Simulation summary

PET-OMat-S (machine-learned potential) gives ordered GaAs₀.₅Sb₀.₅ (Cm) (+3% axial strain in the [100] direction) a strain energy per atom of 6.865 meV/atom and an axial stress under uniaxial loading (tensile positive) of 2.703 GPa. PET-OMat-S (machine-learned potential) predicts that NaMoTl₂F₆ (Fm3̄m) (+2% biaxial strain in (111), no Poisson relaxation) has a strain energy per atom of 3.524 meV/atom and a mean in-plane stress σ∥ (positive = tensile) of 1.554 GPa. MACE-MPA-0 (machine-learned potential) predicts that Co₂B (I4/mcm) (under biaxial strain of +1.6% in the (001) plane) has a strain energy per atom of 5.797 meV/atom and a mean in-plane stress σ∥ (positive = tensile) of 6.519 GPa. DFT-r2SCAN predicts that tiemannite (HgSe) (uniaxial strain ∥ [111]: -1.5%, transverse dimensions constant) has a strain energy per atom of 1.601 meV/atom and an axial stress under uniaxial loading (tensile positive) of -1.173 GPa. optB88-vdW predicts that Ba₂SrH₃O₃Br₃ (R3) (-1% axial strain in the [112̄0] direction) has a strain energy per atom of 0.232 meV/atom and an axial stress under uniaxial loading (tensile positive) of -0.345 GPa. DFT-r2SCAN gives ZnS (P3m1) (-1.5% biaxial strain in the (10-10) plane, other dimensions held) a strain energy per atom of 5.220 meV/atom and a mean in-plane stress σ∥ (positive = tensile) of -2.938 GPa. r²SCAN+D3(BJ) predicts that ZrSe₂I₂ (C2/m) (+2% biaxial strain in (001), no Poisson relaxation) has a strain energy per atom of 5.671 meV/atom and a mean in-plane stress σ∥ (positive = tensile) of 1.334 GPa. MEAM (force field) predicts that CaF2-type PtAl₂ (+1.2% axial strain in the [111] direction) has a strain energy per atom of 1.758 meV/atom and an axial stress under uniaxial loading (tensile positive) of 2.612 GPa. r²SCAN+D3(BJ) gives tetradymite-type Bi₂Se₂Te (under biaxial strain of +0.75% in the (0001) plane) a strain energy per atom of 0.855 meV/atom and a mean in-plane stress σ∥ (positive = tensile) of 0.587 GPa. non-SCC DFTB (tight binding) predicts that coesite (SiO₂) (under biaxial strain of +0.5% in the (010) plane) has a strain energy per atom of 0.423 meV/atom and a mean in-plane stress σ∥ (positive = tensile) of 1.235 GPa. r²SCAN+D3(BJ)-ATM predicts that cubic SrTiO₃ (+3.38% [110]/[001] shear strain) has a strain energy per atom of 5.221 meV/atom and a shear stress of 4.175 GPa. PBEsol+D4 gives K₂CaH₃F (Immm) (+1% biaxial strain in (001), no Poisson relaxation) a strain energy per atom of 0.891 meV/atom and a mean in-plane stress σ∥ (positive = tensile) of 0.744 GPa. r²SCAN+D3(BJ)-ATM gives ScAlPAs (R3m) (+1% biaxial strain in (112̄0), no Poisson relaxation) a strain energy per atom of 2.507 meV/atom and a mean in-plane stress σ∥ (positive = tensile) of 1.632 GPa. DFT (LDA) predicts that CaPb₂SnTe₄ (P4/mmm) (+2.4% biaxial strain in (001), no Poisson relaxation) has a strain energy per atom of 14.38 meV/atom and a mean in-plane stress σ∥ (positive = tensile) of 2.845 GPa. DFT-PBEsol gives TiSiC₂ (P4̄m2) (-2% axial strain in the [001] direction) a strain energy per atom of 3.000 meV/atom and an axial stress under uniaxial loading (tensile positive) of -3.945 GPa. MACE-MPA-0 (machine-learned potential) gives Fe₃Ge (Fm3̄m) (+3% biaxial strain in (110), no Poisson relaxation) a strain energy per atom of 26.25 meV/atom and a mean in-plane stress σ∥ (positive = tensile) of 10.74 GPa. HSE12s+SOC gives BaCu₄As₂ (Cmmm) (under biaxial strain of -1.2% in the (100) plane) (remark: doubtful) a strain energy per atom of 2.415 meV/atom. DFT-PBEsol predicts that LiTiRhPb (F-43m) (+0.5% uniaxial strain along [001]) has a strain energy per atom of 0.103 meV/atom and an axial stress under uniaxial loading (tensile positive) of 0.418 GPa. PBEsol+D3 gives cubic BaSi₂ (+1.5% axial strain in the [001] direction) a strain energy per atom of 1.013 meV/atom and an axial stress under uniaxial loading (tensile positive) of 0.888 GPa. PET-OMAD-S+D3(BJ) (machine-learned potential) predicts that InGa₂AlP₄ (P4̄2m) (under biaxial strain of -0.5% in the (001) plane) has a strain energy per atom of 0.340 meV/atom and a mean in-plane stress σ∥ (positive = tensile) of -0.533 GPa. DFT-HSE06 gives Fr₂WOCl₅ (I4mm) (under biaxial strain of +1% in the (001) plane) a strain energy per atom of 0.347 meV/atom and a mean in-plane stress σ∥ (positive = tensile) of 0.112 GPa. MS-PBEl gives CdHg₂Zn₂Se₅ (R3m) (under biaxial strain of +3.6% in the (0001) plane) a strain energy per atom of 18.50 meV/atom and a mean in-plane stress σ∥ (positive = tensile) of 2.946 GPa. DFT-r2SCAN predicts that LaPbSbO6 (P312) (+2% biaxial strain in the (11-20) plane) has a strain energy per atom of 5.968 meV/atom and a mean in-plane stress σ∥ (positive = tensile) of 3.154 GPa. MACE-MPA-0 (machine-learned potential) gives HfNbSi₂C₄ (P3m1) (under biaxial strain of -1.5% in the (0001) plane) a strain energy per atom of 5.154 meV/atom and a mean in-plane stress σ∥ (positive = tensile) of -4.305 GPa.